HSE06 hybrid DFT run on MnVCl4I2 in C2/m (remark: doubtful: it includes the strain energy of another functional's geometry) finished: ΔH_f = -1.19 eV/atom